First-principles data

Within PBEsol, with HSE06's band energies, rhombohedral aluminum carbide is found to have a size of the Seebeck coefficient with 10¹⁸ electrons per cm³, by that model of 470 μV/K, an electrons' density-of-states mass on HSE06's bands of 0.97 mₑ and a weighted electron mobility, the mobility times the density-of-states mass to the power 3/2 of 280 cm²/(V s).